Compound & Case & Theory & Remark & Result \\
\hline
Ge-Ge bond cleavage in Ge(GeH3)(OH)2-GeH3 (a cluster model of germanium) by HF2⁻ in aqueous solution & 3 additional explicit water molecules, 1 M etchant, associative mechanism & PBE0-D3(BJ)/SMD//B3LYP-D4 & this method missed its lab check; the change with temperature is unreliable; a lower path may exist; ωB97M-V's barriers for Ge and SiGe are far above those from measured etch rates & log10 of the pseudo-first-order Eyring rate constant per bond in s⁻¹ at 80 °C and 1 mol/L etchant -8.6 \\
the aqueous cleavage of the Si-O bond of Si(OH)3-OSiH3 (a cluster model of SiO2) by H2O2 (keeping its O-O bond) & 3 further explicit waters, etchant at 1 mol/L, associative path & ωB97M-V/C-PCM//B3LYP-D4 & this method missed its lab check; the change with temperature is unreliable & log10 of the pseudo-first-order Eyring rate constant per bond in s⁻¹ at 80 °C and 1 mol/L etchant -1.7 \\
aqueous wet-etch step in which two HF together break the Si-O bond of the SiO2 model Si(OSiH3)3-OH & 1 M pre-complexed etchant, +3 explicit H2O, associative route & r2SCAN-D4/SMD//B3LYP-D4 & this method missed its lab check; the change with temperature is unreliable & log10(k_Eyring/s⁻¹) per bond at 80 °C with 1 mol/L pre-associated etchant 2.1 \\
aqueous Si(OH)3-OSiH3 + HF reaction (Si–O cleavage, SiO2 cluster model) & 1 further explicit water, etchant at 1 mol/L, associative path & r2SCAN-D4/SMD//B3LYP-D4 & this method missed its lab check; the change with temperature is unreliable & log10 of the pseudo-first-order Eyring rate constant per bond in s⁻¹ at 80 °C and 1 mol/L etchant 1.9 \\
Si–O bond scission in Si(OH)3-OSi(OH)3, a molecular model of SiO2, via acidic hydrolysis with H3O⁺ in water & no further explicit waters, etchant at 1 mol/L, associative path & ωB97M-V/C-PCM//B3LYP-D4 & this method missed its lab check; the change with temperature is unreliable; with so few waters the separated reactants lie too high, so the etchant seems too reactive & log10 of the pseudo-first-order Eyring rate constant per bond in s⁻¹ at 80 °C and 1 mol/L etchant 1.4; log10 of the pseudo-first-order Eyring rate constant per bond in s⁻¹ at 160 °C and 1 mol/L etchant 3.7 \\
Ge-O bond cleavage in Ge(OH)3-OH by HF2⁻ in aqueous solution & 3 additional explicit water molecules, 1 M etchant, associative mechanism & LC-ωPBE-D3(BJ)/SMD//B3LYP-D4 & this method missed its lab check; the change with temperature is unreliable & log10 of the pseudo-first-order Eyring rate constant per bond in s⁻¹ at 80 °C and 1 mol/L etchant 6.2 \\
aqueous cleavage of the Si-O bond of Si(CH2Cl)(OH)2-OSiH3 (a cluster model of a low-k film or a silane's monolayer) by F⁻ & 3 additional explicit water molecules, 1 M etchant, associative mechanism & ωB97M-V/C-PCM//B3LYP-D4 & this method missed its lab check; the change with temperature is unreliable & log10 of the pseudo-first-order Eyring rate constant per bond in s⁻¹ at 80 °C and 1 mol/L etchant 2.8 \\
the aqueous cleavage of the Si-Sn bond of SiF3-SnH3 (a cluster model of SiGeSn) by OH⁻ & 3 further explicit waters, etchant at 1 mol/L, associative path & LC-ωPBE-D3(BJ)/SMD//B3LYP-D4 & this method missed its lab check; the change with temperature is unreliable; rough, as its top isn't a saddle & log10 of the pseudo-first-order Eyring rate constant per bond in s⁻¹ at 80 °C and 1 mol/L etchant 5.9 \\
combined attack of HF and H3O⁺ on a Si(NH2)3-N(CH3)2 cluster representing SiCN with Si–N bond rupture in aqueous medium & 1 M pre-complexed etchant, +3 explicit H2O, associative route & LC-ωPBE-D3(BJ)/SMD//B3LYP-D4 & this method missed its lab check; the change with temperature is unreliable; probably overstates the barrier, as another protonated group would leave first; ωB97M-V's Si-N barriers are far below those from measured etch rates & log10(k_Eyring/s⁻¹) per bond at 80 °C with 1 mol/L pre-associated etchant 6.0 \\
the aqueous cleavage of the Si-N bond of Si(OH)3-N(SiH3)2 (a cluster model of silicon nitride) by NH2OH (by its O) & 3 further explicit waters, etchant at 1 mol/L, associative path & PBE0-D3(BJ)/SMD//B3LYP-D4 & this method missed its lab check; the change with temperature is unreliable; ωB97M-V's Si-N barriers are far below those from measured etch rates & log10 of the pseudo-first-order Eyring rate constant per bond in s⁻¹ at 80 °C and 1 mol/L etchant -0.2 \\
aqueous-phase oxidation by peroxyacetic acid of the Si-Si bond in silicon modeled as a SiH2(OH)-Si(OH)3 cluster & with 3 extra water molecules treated explicitly, 1 mol L⁻¹ etchant, oxidation via a multistep mechanism & r2SCAN-D4/SMD//B3LYP-D4 & this method missed its lab check; the change with temperature is unreliable & log10 of the pseudo-first-order Eyring rate constant per bond in s⁻¹ at 80 °C and 1 mol/L etchant 1.9 \\
cleavage of the Sn–O bond of the tin silicate cluster model Sn(OH)3-OSi(OH)3 by OH⁻ in water & hydrolysis reaction, 3 additional explicit waters, etchant concentration 1 mol/L & ωB97M-V/C-PCM//B3LYP-D4 & this method missed its lab check; the change with temperature is unreliable; rough, as its top isn't a saddle; the metal has fewer neighbors than in many solids, so may react far more easily than its film; the metal may hold too few waters; ωB97M-V's barriers on metals are below measured ones; forms with a further bridge, which can be much lower, were left out & log10 of the pseudo-first-order Eyring rate constant per bond in s⁻¹ at 80 °C and 1 mol/L etchant 7.1 \\
H2PO4⁻ attack on a WO2(OH)-OWO2OH cluster representing WO3 with W–O bond rupture in aqueous medium & 3 added explicit waters, c(etchant) = 1 mol/L, via initial addition of the new group to the metal & LC-ωPBE-D3(BJ)/SMD//B3LYP-D4 & this method missed its lab check; the change with temperature is unreliable; the metal has fewer neighbors than in many solids, so may react far more easily than its film; the metal may hold too few waters; ωB97M-V's barriers on metals are below measured ones; forms with a further bridge, which can be much lower, were left out & log10 of the pseudo-first-order Eyring rate constant per bond in s⁻¹ at 80 °C and 1 mol/L etchant 6.4; log10 of the pseudo-first-order Eyring rate constant per bond in s⁻¹ at 160 °C and 1 mol/L etchant 7.7 \\
Si-Ge bond oxidation in an aqueous medium with HO2⁻ as the oxidant (SiGe represented by a SiH(GeH3)(SiH3)-GeH3 cluster) & with 3 extra water molecules treated explicitly, 1 mol L⁻¹ etchant, oxidation via a multistep mechanism & PBE0-D3(BJ)/SMD//B3LYP-D4 & this method missed its lab check; the change with temperature is unreliable; ωB97M-V's barriers for Ge and SiGe are far above those from measured etch rates & log10 of the pseudo-first-order Eyring rate constant per bond in s⁻¹ at 80 °C and 1 mol/L etchant 4.5 \\
the aqueous oxidation of the Ge-H bond of GeH(SiH3)2-H (a cluster model of SiGe) by peracetic acid & 3 further explicit waters, etchant at 1 mol/L, one-step oxidation & ωB97M-V/C-PCM//B3LYP-D4 & this method missed its lab check; the change with temperature is unreliable; B3LYP-D4 and ωB97M-V disagree, so the saddle may be misplaced; probably too high, as this functional overestimates saddles with a long O-O bond; ωB97M-V's barriers for Ge and SiGe are far above those from measured etch rates & log10 of the pseudo-first-order Eyring rate constant per bond in s⁻¹ at 80 °C and 1 mol/L etchant -9.5 \\
the aqueous cleavage of the Si-O bond of Si(NH2)2(OH)-OSiH3 (a cluster model of silicon oxynitride) by HF2⁻ & 3 further explicit waters, etchant at 1 mol/L, associative path & PBE0-D3(BJ)/SMD//B3LYP-D4 & this method missed its lab check; the change with temperature is unreliable; probably overstates the barrier, as another protonated group would leave first & log10 of the pseudo-first-order Eyring rate constant per bond in s⁻¹ at 80 °C and 1 mol/L etchant 1.6 \\
cleavage of the B–O bond in the borosilicate glass model cluster B(OH)2-OSi(OH)3 by aqueous HF & 3 additional explicit water molecules, 1 M etchant, associative mechanism & LC-ωPBE-D3(BJ)/SMD//B3LYP-D4 & this method missed its lab check; the change with temperature is unreliable & log10 of the pseudo-first-order Eyring rate constant per bond in s⁻¹ at 80 °C and 1 mol/L etchant 3.5 \\
Si-O cleavage by aqueous acetic acid in a Si(OSiH3)2(OH)-OSiH3 cluster representing SiO2 & 3 additional explicit water molecules, 1 M etchant, associative mechanism & ωB97M-V/C-PCM//B3LYP-D4 & this method missed its lab check; the change with temperature is unreliable & log10 of the pseudo-first-order Eyring rate constant per bond in s⁻¹ at 80 °C and 1 mol/L etchant -2.2 \\
aqueous oxidation of the Si-As bond of SiH2(OH)-AsH2 (a cluster model of arsenic-doped silicon) by peracetic acid & with 3 extra water molecules treated explicitly, 1 mol L⁻¹ etchant, oxidation via a multistep mechanism & LC-ωPBE-D3(BJ)/SMD//B3LYP-D4 & this method missed its lab check; the change with temperature is unreliable; B3LYP-D4 and ωB97M-V disagree, so the saddle may be misplaced & log10 of the pseudo-first-order Eyring rate constant per bond in s⁻¹ at 80 °C and 1 mol/L etchant -4.9 \\
the aqueous cleavage of the Si-C bond of SiF3-CH3 (a cluster model of a low-k organosilicate) by HF & 2 further explicit waters, etchant at 1 mol/L, associative path & r2SCAN-D4/SMD//B3LYP-D4 & this method missed its lab check; the change with temperature is unreliable & log10 of the pseudo-first-order Eyring rate constant per bond in s⁻¹ at 80 °C and 1 mol/L etchant -6.7 \\
the aqueous cleavage of the Si-C bond of Si(OSiH3)3-CH3 (a cluster model of a low-k organosilicate) by acid hydrolysis with H3O⁺ & 3 further explicit waters, etchant at 1 mol/L, direct path with no adduct & ωB97M-V/C-PCM//B3LYP-D4 & this method missed its lab check; the change with temperature is unreliable; probably too high, as the hydronium must stay beside the bond & log10 of the pseudo-first-order Eyring rate constant per bond in s⁻¹ at 80 °C and 1 mol/L etchant -18.0; log10 of the pseudo-first-order Eyring rate constant per bond in s⁻¹ at 160 °C and 1 mol/L etchant -14.0 \\
the aqueous cleavage of the Ge-S bond of GeH2(OH)-SGeH3 (a cluster model of GeS2) by HCl & 3 further explicit waters, etchant at 1 mol/L, its parts already together, direct path with no adduct & r2SCAN-D4/SMD//B3LYP-D4 & this method missed its lab check; the change with temperature is unreliable & log10(k_Eyring/s⁻¹) per bond at 80 °C with 1 mol/L pre-associated etchant 3.3 \\
aqueous cleavage of the Si-N bond of Si(OH)3-N(SiH3)2 (a cluster model of silicon nitride) by HO2⁻ (keeping its O-O bond) & 3 additional explicit water molecules, 1 M etchant, associative mechanism & ωB97M-V/C-PCM//B3LYP-D4 & this method missed its lab check; the change with temperature is unreliable; ωB97M-V's Si-N barriers are far below those from measured etch rates & log10 of the pseudo-first-order Eyring rate constant per bond in s⁻¹ at 80 °C and 1 mol/L etchant 2.6 \\
aqueous oxidation of the Si-Si bond of SiH2(OH)-SiH2BH3⁻ (a cluster model of boron-doped silicon) by peracetic acid & with 3 extra water molecules treated explicitly, 1 mol L⁻¹ etchant, oxidation via a multistep mechanism & PBE0-D3(BJ)/SMD//B3LYP-D4 & this method missed its lab check; the change with temperature is unreliable & log10 of the pseudo-first-order Eyring rate constant per bond in s⁻¹ at 80 °C and 1 mol/L etchant -2.2 \\